First-principles data

Crystal  System  Theory  Remark  Result
unsupported (110) nanosheet comprising 16 cationic layers of m-HfO2 (P21/c)  pristine surface  r²SCAN+rVV10  not checked against measurements  mean bond length of O bound to 2 cations (at the surface) 1.98 Å; mean Bader charge of O bound to 2 cations (at the surface) -1.25 e; mean bond length of O bound to 3 cations (at the surface) 2.10 Å; mean Bader charge of O bound to 3 cations (at the surface) -1.31 e
a free-standing (111) film of 4 cation layers cut from polar orthorhombic (Pca21) ZrO2  polar axis c, 1×2 cell, with 1 × (O²⁻ added on the positive face and O²⁻ taken off on the negative face) per 92 Å² cell  r²SCAN+rVV10  not checked against measurements  mean bond length of O bound to 2 cations (at the polarization's positive face) 2.01 Å; mean Bader charge of O bound to 2 cations (at the polarization's positive face) -1.27 e; mean bond length of O bound to 3 cations (at the polarization's positive face) 2.16 Å; mean Bader charge of O bound to 3 cations (at the polarization's positive face) -1.34 e; mean bond length of O bound to 4 cations (at the polarization's positive face) 2.22 Å; mean Bader charge of O bound to 4 cations (at the polarization's positive face) -1.36 e
unsupported 8-cation-layer (001) slab cleaved from ferroelectric o-Hf0.5Zr0.5O2 (Pca21)  polar axis: c, cation order: alternating Hf/Zr planes, in-plane lattice: relaxed, areas: as cut, adsorbates: none, face labels: by as-cut polarization  r²SCAN+rVV10  not checked against measurements; the film left that phase as it relaxed, and what it became depends on the search  mean bond length of O bound to 2 cations (at the polarization's negative face) 1.98 Å; mean Bader charge of O bound to 2 cations (at the polarization's negative face) -1.24 e; mean bond length of O bound to 4 cations (at the polarization's negative face) 2.22 Å; mean Bader charge of O bound to 4 cations (at the polarization's negative face) -1.37 e